Calculated properties

Crystal	Space group	System	Method	Remark	VBM depth below vacuum [eV]
M-gadolinium tantalate	-	(11$\bar{1}$) slab, top layer O, then Gd, from the bulk band edges	DFT (r2SCAN)	-	5.87
B1 rubidium fluoride	-	(110) slab, top layer a half-occupied layer of RbF, then RbF, from the bulk band edges	DFT (r2SCAN)	-	6.25
ordered CuAlTe$_{1.5}$S$_{0.5}$	C2	(11$\bar{1}$) slab, top layer Cu, then Te, from the bulk band edges	hybrid DFT (HSE06)	-	5.73
SrMgB$_{2}$O$_{5}$	P2$_{1}$/c	(100) slab, top layer O, then O and MgB, from the bulk band edges	DFT (r2SCAN)	-	6.48
Tm(OH)$_{2}$Cl	P2$_{1}$/m	(001) slab, top layer Cl, then H, from the bulk band edges	hybrid DFT (HSE06)	4f levels left out	8.28
half-Heusler VRuSb	F$\bar{4}$3m	(111) slab, top layer V, then Ru, from the bulk band edges	hybrid DFT (HSE06)	-	4.53
alpha-Si3N4	P31c	(0001) surface, ending in 3 N over 3 Si, from the bulk band edges	hybrid DFT (HSE06)	-	7.78
Cs3NpO4(OH)2·3H2O	C2/c	(11-1) surface, ending in 2 H over O (out of CsO2), H, 2 Cs, CsO (out of CsO2), O, OH, O3H, H, H and H, from the bulk band edges	hybrid DFT (HSE06)	-	5.50
Ce$_{2}$N$_{2}$Se	P$\bar{3}$m1	(10$\bar{1}$0) slab, top layer a half-occupied layer of Se, then CeN, from the bulk band edges	hybrid DFT (HSE06)	-	5.71
MgMo$_{3}$S$_{4}$	P$\bar{1}$	(001) slab, top layer MgS, then S, from the bulk band edges	hybrid DFT (HSE06)	-	5.62
AgZnNiF6	C2/c	(011) surface, ending in F over 2 F, from the bulk band edges	hybrid DFT (HSE06)	-	8.68
BaMg$_{2}$Bi$_{2}$	I4/mmm	(001) slab, top layer a half-occupied layer of Ba, then Bi, from the bulk band edges	r2SCAN+rVV10	-	2.02